Crystal, Space group, Theory, Total magnetic moment per atom [μB per atom]
hexagonal TiS (titanium monosulphide), "P63/mmc, No. 194", DFT (PBEsol), 0.0